First-principles data

formula; space group; system; theory; remark; result
hexagonal lanthanum oxide; -; Sn incorporated on the La sublattice (Sn(La)), charge +1, on the O site with 4 La at 2.37 to 2.45 Å, atom: O with 1 Sn at 2.19 Å and 4 La at 2.61 to 2.86 Å, 2.2 Å from the defect; r2SCAN; -; "ground-state q_Bader(O) -1.39 e; shift in the QTAIM atomic charge of O from its value in the defect-free crystal 0.05 e"
OH-terminated α-cristobalite SiO₂(101) bearing 4.9 single Si–OH groups per square nanometer; -; "surface O atom (bonded to Si, and to Hf of the adsorbate; 0.3 Å below the adsorbate-free surface's top heavy atom) beside the adsorbed product of the step O-Hf(NEtMe)3* + H2Se → O-Hf(NEtMe)2(SeH)* + HNEtMe (earlier: Hf(NEtMe)4 binds at O-H and loses NEtMe as HNEtMe), coverage 0.61 × 10¹⁴ cm⁻²"; r²SCAN on r²SCAN+rVV10 geometries; the product may have lower forms; "ground-state partial charge on O from Bader analysis -1.48 e; O Bader charge (core-hole state, incl. hole charge) -0.84 e"
β-Si3N4(0001) with 6.0 F and 6.0 NH per nm²; -; "O atom (in C4H12HfO4; bonded to C and Hf; one of 2 alike) of reacted Hf(OMe)4 (turned into C4H12FHfO4 (with F from the slab, on Si)), coverage 0.67 × 10¹⁴ cm⁻²"; r²SCAN on r²SCAN+rVV10 geometries; other products may be lower; "ground-state partial charge on O from Bader analysis -1.23 e; O Bader charge (core-hole state, incl. hole charge) -0.70 e; screening electrons gained by the adsorbate with the core hole (Bader count, which overstates charge transfer) 0.11; highest minus lowest initial-state O 1s core-level shift (CLS) among like atoms 0.08 eV"
(0001)-oriented α-Al₂O₃ with its surface hydroxylated to 15.3 bridging OH per nm²; -; "surface O atom (bonded to H and 2 Al, and to Hf of the adsorbate; donating 2 H bonds to O; level with the adsorbate-free surface's top heavy atom) beside the adsorbed product of the step O-H* + HfBr4 → O-HfBr3* + HBr, coverage 0.73 × 10¹⁴ cm⁻²"; r²SCAN on r²SCAN+rVV10 geometries; the product may have lower forms; "ground-state partial charge on O from Bader analysis -1.50 e; O Bader charge (core-hole state, incl. hole charge) -0.95 e"
ordered Hf₀.₅Zr₀.₅O₂; Pc; F-Ga pair (F(O)–Ga(Hf)), polar orthorhombic polymorph, (001) planes occupied alternately by hafnium and zirconium, defect of net charge 0 at the oxygen position 2.04 to 2.13 Å from 2 Hf and 2.17 Å from 1 Zr; r2SCAN; -; "atoms-in-molecules (AIM) charge of one oxygen atom 1.9 Å from the defect's center -1.33 e; atoms-in-molecules (AIM) charge of one oxygen atom 2.0 Å from the defect's center -1.31 e; atoms-in-molecules (AIM) charge of one oxygen atom 2.1 Å from the defect's center -1.32 e; atoms-in-molecules (AIM) charge of one oxygen atom 2.6 Å from the defect's center -1.32 e; atoms-in-molecules (AIM) charge of one zirconium atom 2.8 Å from the defect's center 2.68 e; atoms-in-molecules (AIM) charge of one hafnium atom 2.9 Å from the defect's center 2.68 e"
beta-Ga2O3; C2/m; N on O's site, charge +1, on the O site with 3 Ga at 1.84 to 1.94 Å; r2SCAN; -; "atoms-in-molecules (AIM) charge of one oxygen atom 1.6 Å from the defect's center -0.92 e; q_Bader(Ga) at 2.0 Å from the defect centre (mean of 2 atoms, lower-valued of 2 distinct sets there) 1.84 e; Bader charge on a single Ga atom at 2.0 Å from the defect centre, the higher of 2 distinct values there 1.95 e; average net Bader charge of 2 oxygen atoms at a distance of 2.7 Å from the defect centre -1.30 e; average net Bader charge of 2 oxygen atoms at a distance of 2.8 Å from the defect centre -1.30 e; average net Bader charge of 2 gallium atoms at a distance of 2.9 Å from the defect centre 1.89 e"
hydroxylated monoclinic HfO₂(1̄11) surface (2.3 terminal OH/nm², 2.3 bridging OH/nm²); -; "surface O atom (bonded to 2 Hf, and to Ru of the adsorbate; 0.7 Å below the adsorbate-free surface's top heavy atom) beside the adsorbed product of the step O-H* + Ru(EtCp)(dmpd) → O-Ru(EtCp)* + Hdmpd (dmpd = 2,4-dimethylpentadienyl), coverage 0.76 × 10¹⁴ cm⁻²"; r²SCAN on r²SCAN+rVV10 geometries; the product may have lower forms; "ground-state partial charge on O from Bader analysis -1.21 e; O Bader charge (core-hole state, incl. hole charge) -0.76 e"
additional O atom in a-TaC; -; individual cell, highest-lying saddle on the easiest path for long-range transport, local environment: Ta at 1.95, 1.96, 1.99 Å; r2SCAN; a learned potential made the glass; "q_Bader(O) -1.24 e; approx. partial volume V_O 11.6 Å³; greatest distance moved by a host atom (one of the carbon atoms) 0.75 Å"
ZnO(101̄0) (wurtzite, clean surface); -; "surface O atom (bonded to 2 Zn, and to Hf of the adsorbate; 0.2 Å below the adsorbate-free surface's top heavy atom) beside the adsorbed product of the step Hf(NMe2)3* → Hf(NMe2)2* + NMe2* (earlier: Hf(NMe2)4 dissociates at its bond to NMe2), coverage 0.75 × 10¹⁴ cm⁻²"; r²SCAN on r²SCAN+rVV10 geometries; the product may have lower forms; "ground-state partial charge on O from Bader analysis -1.24 e; O Bader charge (core-hole state, incl. hole charge) -0.77 e"
sinoite (disilicon dinitride oxide); -; Ge incorporated on the Si sublattice (Ge(Si)), charge 0, atom: O with 1 Si at 1.62 Å and 1 Ge at 1.75 Å, 1.8 Å from the defect; r2SCAN; -; "ground-state q_Bader(O) -1.48 e; shift in the QTAIM atomic charge of O from its value in the defect-free crystal 0.17 e"
bare Pt(111) slab; -; "O atom (in O3Ru; bonded to Ru, and to Pt of the surface; one of 2 alike) of the adsorbed product of the step RuO4 → RuO3* + O*, coverage 0.94 × 10¹⁴ cm⁻²"; r²SCAN on r²SCAN+rVV10 geometries; "the program warned about the relaxation's electronic state; the product may have lower forms"; "ground-state partial charge on O from Bader analysis -0.68 e; O Bader charge (core-hole state, incl. hole charge) -0.55 e; screening electrons gained by the adsorbate with the core hole (Bader count, which overstates charge transfer) 0.90"
hydroxyl-covered monoclinic ZrO₂(1̄11) with a bridging OH density of 4.5 × 10¹⁴ cm⁻²; -; "surface O atom (bonded to H, and to Cl of the adsorbate; donating an H bond to O; 1.2 Å above the adsorbate-free surface's top heavy atom) beside reacted Cl2 (split into Cl (on Zr) and ClHO (with OH from the slab, on Zr)), coverage 0.75 × 10¹⁴ cm⁻²"; r²SCAN on r²SCAN+rVV10 geometries; other products may be lower; ground-state partial charge on O from Bader analysis -0.90 e